{"formula": "α-cristobalite SiO2 (101) with silanol number α_OH = 4.9 nm⁻² (single silanols)", "case": "C atom (in C4H13N2Si; bonded to 3 H and N; one of 4 alike) of the adsorbed product of the step O-H* + SiH(NMe2)3 → O-SiH(NMe2)2* + HNMe2, adsorbed at an areal density of 0.61/nm²", "xc": "PBEsol ΔSCF on r²SCAN+rVV10 geometries", "remark": "not checked against measurements; the product may have lower forms", "C 1s core-level shift relative to C bonded to 3 H and N in gas-phase SiH(NMe2)3 [eV]": 0.04}
{"formula": "hydroxylated m-HfO2(-111) slab with 2.3 singly coordinated and 2.3 bridge-bonded OH groups per nm² of surface", "case": "C atom (bonded to 3 H and Si; C-Si 1.87 Å) of intact adsorbed SiMe2Cl2, adsorbed at an areal density of 0.76/nm²", "xc": "r²SCAN ΔSCF on r²SCAN+rVV10 geometries", "remark": "not checked against measurements; partly dissociated, with a bond stretched by over 18%; at best metastable, as a reacted form is lower", "core-level C 1s binding-energy shift (relative to C bonded to 3 H and Si in gaseous SiMe2Cl2) [eV]": -1.22, "initial-state part of the C 1s shift (relative to C bonded to 3 H and Si in gaseous SiMe2Cl2) [eV]": 0.10, "final-state (screening) part of the C 1s shift (relative to C bonded to 3 H and Si in gaseous SiMe2Cl2) [eV]": -1.32}